{"formula": "W2Re2S4TeSe3", "sg": "Pm, no. 6", "xc": "PET-OMat-S (machine-learned potential)", "remark": "doubtful: it includes the strain energy of another functional's geometry", "energy of mixing from WReS2Se2 and WReS2Te2 in the Pm structure [meV/atom]": 3.021}